DFT results

Calculations on C15H16O4S (space group #2) with r²SCAN+rVV10 yield a rigidity modulus of 4.6 GPa, a tensile modulus of 12.3 GPa, a Poisson's coefficient ν of 0.32, a volumetric mass density of 1.46 g cm⁻³, a hydrostatic bulk modulus of 10.9 GPa and an A^U of 2.6.

With r2SCAN meta-GGA, we obtain for MgPdSn4 (space group #140) a rigidity modulus of 12.8 GPa, a tensile modulus of 35.6 GPa, a Poisson's coefficient ν of 0.39, a volumetric mass density of 7.13 g cm⁻³, a hydrostatic bulk modulus of 55.1 GPa and an A^U of 6.1.

Calculations on CoO6V2 (space group #15) with r²SCAN+U yield a rigidity modulus of 31.6 GPa, a tensile modulus of 81.8 GPa, a Poisson's coefficient ν of 0.30, a volumetric mass density of 3.56 g cm⁻³, a hydrostatic bulk modulus of 66.0 GPa and an A^U of 0.45.

Calculations on AuF12Sb2 (space group #2) with r²SCAN+rVV10 yield a rigidity modulus of 9.5 GPa, a tensile modulus of 24.7 GPa, a Poisson's coefficient ν of 0.30, a volumetric mass density of 5.32 g cm⁻³, a hydrostatic bulk modulus of 19.3 GPa and an A^U of 2.2.

With r2SCAN meta-GGA, we obtain for anhydrous carnotite (KO6UV) a rigidity modulus of 17.9 GPa, a tensile modulus of 46.6 GPa, a Poisson's coefficient ν of 0.30, a volumetric mass density of 4.69 g cm⁻³, a hydrostatic bulk modulus of 29.0 GPa and an A^U of 3.5.

With r²SCAN+rVV10, we obtain for Au2Cl2S (space group #2) a rigidity modulus of 9.7 GPa, a tensile modulus of 26.3 GPa, a Poisson's coefficient ν of 0.36, a volumetric mass density of 7.43 g cm⁻³, a hydrostatic bulk modulus of 28.3 GPa and an A^U of 4.0.

Calculations on C22H28N2O2S2 (space group #5) with r²SCAN+rVV10 yield a rigidity modulus of 5.2 GPa, a tensile modulus of 13.5 GPa, a Poisson's coefficient ν of 0.30, a volumetric mass density of 1.36 g cm⁻³, a hydrostatic bulk modulus of 11.1 GPa and an A^U of 0.56.

Calculations on RuRh4In5 (space group P4/mmm) with r2SCAN meta-GGA yield a rigidity modulus of 70.5 GPa, a tensile modulus of 186 GPa, a Poisson's coefficient ν of 0.32, a volumetric mass density of 11 g cm⁻³, a hydrostatic bulk modulus of 174 GPa and an A^U of 0.60.

Calculations on CuBe2GaSe4 (space group I-42m) with r2SCAN meta-GGA yield a rigidity modulus of 42.3 GPa, a tensile modulus of 107 GPa, a Poisson's coefficient ν of 0.26, a volumetric mass density of 5.00 g cm⁻³, a hydrostatic bulk modulus of 75.4 GPa and an A^U of 0.51.

With r2SCAN meta-GGA, we obtain for Cu4NiPt5 (space group #123) a rigidity modulus of 72.6 GPa, a tensile modulus of 196 GPa, a Poisson's coefficient ν of 0.35, a volumetric mass density of 16 g cm⁻³, a hydrostatic bulk modulus of 217 GPa and an A^U of 0.92.

With r2SCAN meta-GGA, we obtain for As2Pa (space group #129) a rigidity modulus of 62.9 GPa, a tensile modulus of 160 GPa, a Poisson's coefficient ν of 0.27, a volumetric mass density of 9.65 g cm⁻³, a hydrostatic bulk modulus of 115 GPa and an A^U of 0.13.

As measured, Ni2O3 (phase not stated) has a density of 4.8 g/cm³. Calculations on bixbyite-type Ni2O3 with r²SCAN+U yield a rigidity modulus of 86.0 GPa, a tensile modulus of 224 GPa, a Poisson's coefficient ν of 0.30, a volumetric mass density of 5.81 g cm⁻³, a hydrostatic bulk modulus of 187 GPa and an A^U of 0.00.

Calculations on Ga2Ni4SrY2 (space group #12) with r2SCAN meta-GGA yield a rigidity modulus of 34.4 GPa, a tensile modulus of 91.5 GPa, a Poisson's coefficient ν of 0.33, a volumetric mass density of 6.36 g cm⁻³, a hydrostatic bulk modulus of 87.5 GPa and an A^U of 1.0.

Measurements on BaGe2As2 (P42mc) find a density of 5.37 g/cm³ (single crystal, measured density). Calculations on BaGe2As2 (space group P42mc) with r²SCAN+rVV10 yield a rigidity modulus of 32.7 GPa, a tensile modulus of 81.1 GPa, a Poisson's coefficient ν of 0.24, a volumetric mass density of 5.43 g cm⁻³, a hydrostatic bulk modulus of 51.8 GPa and an A^U of 0.19.

Calculations on C24H22Cl2CoN6O2 (space group #2) with r²SCAN+rVV10 yield a rigidity modulus of 6.4 GPa, a tensile modulus of 16.6 GPa, a Poisson's coefficient ν of 0.29, a volumetric mass density of 1.61 g cm⁻³, a hydrostatic bulk modulus of 11.3 GPa and an A^U of 3.0.

Calculations on Co2Te2Y5 (space group #63) with r²SCAN+rVV10 yield a rigidity modulus of 37.8 GPa, a tensile modulus of 95.2 GPa, a Poisson's coefficient ν of 0.26, a volumetric mass density of 6.06 g cm⁻³, a hydrostatic bulk modulus of 65.8 GPa and an A^U of 0.17.

With r2SCAN meta-GGA, we obtain for TiIr2Pt (space group P4/mmm) a rigidity modulus of 191 GPa, a tensile modulus of 474 GPa, a Poisson's coefficient ν of 0.24, a volumetric mass density of 18 g cm⁻³, a hydrostatic bulk modulus of 304 GPa and an A^U of 0.32.

Calculations on Ir2SiY (space group #141) with r2SCAN meta-GGA yield a rigidity modulus of 73.0 GPa, a tensile modulus of 194 GPa, a Poisson's coefficient ν of 0.33, a volumetric mass density of 11.7 g cm⁻³, a hydrostatic bulk modulus of 188 GPa and an A^U of 0.29.

With r2SCAN meta-GGA, we obtain for LaNb2Ga4 (space group I4/mmm) a rigidity modulus of 55.5 GPa, a tensile modulus of 144 GPa, a Poisson's coefficient ν of 0.29, a volumetric mass density of 7.57 g cm⁻³, a hydrostatic bulk modulus of 116 GPa and an A^U of 0.88.

With r2SCAN meta-GGA, we obtain for Ca3Ag7Zn4 (space group C2/m) a rigidity modulus of 22.0 GPa, a tensile modulus of 59.4 GPa, a Poisson's coefficient ν of 0.35, a volumetric mass density of 6.74 g cm⁻³, a hydrostatic bulk modulus of 66.7 GPa and an A^U of 0.36.

Calculations on Ta4BP (space group P4/mcc) with r2SCAN meta-GGA yield a rigidity modulus of 142 GPa, a tensile modulus of 357 GPa, a Poisson's coefficient ν of 0.26, a volumetric mass density of 14.6 g cm⁻³, a hydrostatic bulk modulus of 247 GPa and an A^U of 0.13.

Calculations on MgMnSe2 (space group #160) with r²SCAN+rVV10 yield a rigidity modulus of 15.6 GPa, a tensile modulus of 42.7 GPa, a Poisson's coefficient ν of 0.37, a volumetric mass density of 3.88 g cm⁻³, a hydrostatic bulk modulus of 52.7 GPa and an A^U of 1.1.

With r2SCAN meta-GGA, we obtain for AgGa5Y6 (space group #65) a rigidity modulus of 36.7 GPa, a tensile modulus of 93.9 GPa, a Poisson's coefficient ν of 0.28, a volumetric mass density of 5.97 g cm⁻³, a hydrostatic bulk modulus of 71.2 GPa and an A^U of 1.1.

Experiment gives TlAlF4 (P4/mmm) a density of 6.09 g/cm³ (tetragonal). With r2SCAN meta-GGA, we obtain for TlAlF4 (space group P4/mmm) a rigidity modulus of 32.1 GPa, a tensile modulus of 83.5 GPa, a Poisson's coefficient ν of 0.30, a volumetric mass density of 6.08 g cm⁻³, a hydrostatic bulk modulus of 65.9 GPa and an A^U of 1.9.

With r2SCAN meta-GGA, we obtain for GaLa5Zn4 (space group #123) a rigidity modulus of 26.4 GPa, a tensile modulus of 67.4 GPa, a Poisson's coefficient ν of 0.27, a volumetric mass density of 6.41 g cm⁻³, a hydrostatic bulk modulus of 49.7 GPa and an A^U of 0.62.

Calculations on Co3FO5 (space group #31) with r²SCAN+U yield a rigidity modulus of 109 GPa, a tensile modulus of 274 GPa, a Poisson's coefficient ν of 0.26, a volumetric mass density of 5.81 g cm⁻³, a hydrostatic bulk modulus of 186 GPa and an A^U of 1.3.

As measured, LiNaO4S (P31c) has a density of 2.54 g/cm³ (hexagonal). With r2SCAN meta-GGA, we obtain for trigonal LiNaO4S a rigidity modulus of 25.4 GPa, a tensile modulus of 64.1 GPa, a Poisson's coefficient ν of 0.26, a volumetric mass density of 2.55 g cm⁻³, a hydrostatic bulk modulus of 43.5 GPa and an A^U of 0.21.

Calculations on AgBiO5V (space group #2) with r2SCAN meta-GGA yield a rigidity modulus of 25.0 GPa, a tensile modulus of 65.6 GPa, a Poisson's coefficient ν of 0.31, a volumetric mass density of 6.40 g cm⁻³, a hydrostatic bulk modulus of 56.5 GPa and an A^U of 1.8.

Calculations on GePdPt (space group #186) with r2SCAN meta-GGA yield a rigidity modulus of 52.8 GPa, a tensile modulus of 143 GPa, a Poisson's coefficient ν of 0.36, a volumetric mass density of 13 g cm⁻³, a hydrostatic bulk modulus of 158 GPa and an A^U of 0.62.

Calculations on Pt5RhTi6 (space group #12) with r2SCAN meta-GGA yield a rigidity modulus of 93.0 GPa, a tensile modulus of 243 GPa, a Poisson's coefficient ν of 0.31, a volumetric mass density of 12.4 g cm⁻³, a hydrostatic bulk modulus of 209 GPa and an A^U of 0.83.

Calculations on B6O18ScSr6Y (space group #148) with r2SCAN meta-GGA yield a rigidity modulus of 46.0 GPa, a tensile modulus of 115 GPa, a Poisson's coefficient ν of 0.25, a volumetric mass density of 4.19 g cm⁻³, a hydrostatic bulk modulus of 77.3 GPa and an A^U of 0.26.

Calculations on Hf2MgPd9 (space group #123) with r2SCAN meta-GGA yield a rigidity modulus of 71.5 GPa, a tensile modulus of 188 GPa, a Poisson's coefficient ν of 0.32, a volumetric mass density of 11.9 g cm⁻³, a hydrostatic bulk modulus of 170 GPa and an A^U of 0.80.